First-principles data

Within DFT-r2SCAN, the bismuth manganese selenide BiMnSe<sub>3</sub> (space group C2/m, #12) is found to have a net magnetization of 0.00 Bohr magnetons per atom.
Within DFT-PBEsol, the magnesium cobalt oxide Mg<sub>3</sub>Co<sub>5</sub>O<sub>8</sub> (space group P3m1, #156) (remark: not the ground state) is found to have a net magnetization of 0.92 Bohr magnetons per atom.